When SrPb$_2$Te$_3$ [P-3m1] is calculated with vdW-DF2, the m$_h$* (harmonic average over directions) is 0.265 m_0, the Voigt–Reuss–Hill shear modulus is 20.77 GPa, the Young's modulus (Voigt–Reuss–Hill average) is 52.20 GPa, the elastic stiffness c11 is 61.40 GPa and the elastic stiffness c12 is 17.73 GPa.
When cytosine monohydrate (C$_4$H$_7$N$_3$O$_2$) [P2$_1$/c] is calculated with DFT (LDA) (remark: doubtful), the CBM effective mass is 7.78 m_0.
When r-BS is calculated with SevenNet-l3i5 (machine-learned potential) (remark: doubtful: it includes the strain energy of another functional's geometry), the enthalpy of formation is -0.43 eV atom⁻¹.
When Mg$_2$CdZnTe$_4$ [Pm] is calculated with MN12-SX, the calculated minimum direct band gap is 2.116 eV.
When Rh2CoRuAl4 [R-3m] is calculated with DFT (r2SCAN), the volume per atom is 12.7 A^3/atom.
We ran hybrid DFT (HSE06) on KAlSiO$_4$ [I-4] (-1% biaxial strain in the (001) plane) and found that its calculated minimum direct band gap is 6.464 eV, its median energy of optical excitations is 15.34 eV, its strain energy is 1.183 meV/atom and its mean in-plane stress σ$_∥$ (positive = tensile) is -1.028 GPa.
When Ni5TlAs [P4/mmm] is calculated with PBEsol+DMFT, the calculated bandgap is 0.00 eV.
We ran hybrid DFT (HSE06) on chalcopyrite AgAlTe$_2$ (at 4.5 GPa) and found that its volumetric strain is -7.806 %.
We ran PET-OMat-S (machine-learned potential) on HfRhPtZn [I-4m2] and found that its Voigt–Reuss–Hill shear modulus is 67.10 GPa, its Young's modulus (Voigt–Reuss–Hill average) is 179.4 GPa, its elastic stiffness c11 is 229.8 GPa, its elastic stiffness c12 is 158.2 GPa, its elastic stiffness c13 is 155.2 GPa and its elastic stiffness c33 is 251.5 GPa.
We ran PET-OMAD-S (machine-learned potential) on Pb$_2$CSn [Ama2] (+1% biaxial strain in the (001) plane) and found that its strain energy is 1.430 meV/atom and its mean in-plane stress σ$_∥$ (positive = tensile) is 0.867 GPa.
When B2 TiPd [Pm-3m] is calculated with hybrid DFT (HSE06), the N(E) within ~0.2 eV of E$_F$ is 0.918 states/eV per atom and the average v$_F$ is 5.240 10⁵ m/s.
When PbRaLi₂Se₄ [I4̄2m, #121] is calculated with hybrid DFT (HSE06), the calculated minimum direct band gap is 1.712 eV and the m$_h$* (harmonic average over directions) is 0.790 m_0.